DFT (PBEsol) gives CaCoAuSiGe [P-4m2] (2 + 2 superlattice) a vL (polycrystal) of 4.683 km s⁻¹, a S-wave velocity of the polycrystalline material of 2.533 km s⁻¹ and a θD^el of 326.4 K.
r2SCAN meta-GGA predicts that BaLaCuS3 [P21/m] (remark: doubtful) has a directionally averaged hole effective mass (harmonic mean) of 1.645 m0.
r2SCAN meta-GGA gives A15 Ta3Sb a DOS near EF (about ±0.4 eV) of 0.489 states/eV per atom.
SevenNet-0 (machine-learned potential) predicts that In2Ga2P2AsSb [C2] (1 + 1 superlattice) has a polycrystalline shear modulus in the Voigt-Reuss-Hill approximation of 20.62 GPa, a modulus of elasticity (Hill average) of 54.49 GPa, a maximum phonon frequency at Γ (simulation cell) of 307.7 1/cm, a Hill-averaged Poisson ratio of 0.321, an estimated Vickers hardness (empirical correlation) of 3.114 GPa and a vL (polycrystal) of 3.977 km s⁻¹.